According to optB88-vdW, monoclinic Sn2Si3 [C2/m, No. 12] has a calculated electronic band gap of 0.30 eV. According to DFT (PBEsol), tetragonal MgCdHgS3 [P-4m2, No. 115] (remark: doubtful) has a ⟨ε∞⟩ of 6.496, an isotropic average of the lattice thermal conductivity tensor at 300 K of 2.476 W m-1 K-1, a κL perpendicular to c at 300 K of 3.148 W m-1 K-1, a lattice thermal conductivity κL along c at 300 K of 1.133 W m-1 K-1, an orientation-averaged phonon thermal conductivity at 300 K for isotopically pure material of 2.518 W m-1 K-1 and an orientationally averaged refractive index in the long-wavelength limit of 2.549. At the DFT (r2SCAN) level, PtPd2In [P4/mmm] shows an electronic density of states near the Fermi level (within about 0.2 eV) of 0.741 states/eV per atom, a mean carrier speed at the Fermi energy of 3.874 10⁵ m/s, a G_VRH of 53.25 GPa, a Hill-averaged Young's modulus of 145.4 GPa, a c11 of 223.7 GPa and a c12 of 156.8 GPa. At the DFT (r2SCAN) level, Zr4N2SbS [P-6m2] (remark: doubtful: the average over energy may be far from the value at the Fermi level itself, and can even change the other way) shows an electronic density of states near the Fermi level (within about 0.2 eV) of 0.338 states/eV per atom. At the HSE12s level, trigonal Si3C [P-3m1, No. 164] ([11-20] axis strained by +3%, remaining dimensions unchanged) (remark: without LO-TO splitting) shows a highest optical phonon frequency at Γ of 778 cm⁻¹. At the LDA+SOC level, Ti2Cd [I4/mmm] (on the lattice of Ti2Ir) shows an electronic density of states near the Fermi level (within about 0.2 eV) of 1.014 states/eV per atom and a mean carrier speed at the Fermi energy of 2.778 10⁵ m/s. At the DFT (r2SCAN) level, WSi3C4 [Amm2] (-4.5% biaxial strain in the (001) plane) shows a volume per atom of 10.5 Å³ per atom. According to PET-OMAD-S+D3(BJ) (machine-learned potential), NOIF4 [I4cm] (at 3 GPa) (remark: without LO-TO splitting) has a highest optical phonon frequency at Γ of 2235 cm⁻¹.